ωB97X-D3(BJ) run on gaseous Nb(O)HEt2, name: diethylhydridooxoniobium finished: Hirshfeld charge on Nb = 0.71 e, Hirshfeld charge on O = -0.40 e, Hirshfeld atomic charge of the terminal H on the Nb centre = -0.18 e, q_Hirshfeld per Et ligand = -0.06 e